ordered Hf0.5Zr0.5O2 in Pc, La-W pair (La_{Zr}–W_{Hf}), polar orthorhombic phase, Hf and Zr in alternate (001) planes, charge -1, spin 1, about C1 symmetry, nucleus: W with 7 O at 1.93 to 2.26 Å, part of the defect and with the most spin / PBEsol on HSE06 geometries (remark: transition-metal guests' couplings missed their lab check; much of the isotropic part may be the PAW potential's error; the PAW potential made test molecules' isotropic parts too large; the orbital term is left out, and may be large; the isotropic part lacks core polarization) / A_iso(¹⁸³W) -109 MHz